DFT results

## bare W(110) versus amorphous SiO2 with 4.1 OH per nm², initial uptake of bis(cyclopentadienyl)ruthenium with no inhibitor, precursor at 10 Pa
transition-state theory on rev-vdW-DF2//r²SCAN+rVV10 (no better than guessing on published processes) results
remark: this method missed its lab check on sticking probabilities; first steps on ideal surfaces, not a film's selectivity; one patch of a glass that a learned potential made; the slab has a lower form; this approach missed its lab check on selectivity; uptake on W(110) may be too high
log10 of the uptake rate ratio of W(110) to SiO2 at 150 °C: 18.1
log10 of the uptake rate ratio of W(110) to SiO2 at 250 °C: 14.6
log10 of the uptake rate ratio of W(110) to SiO2 at 350 °C: 12.2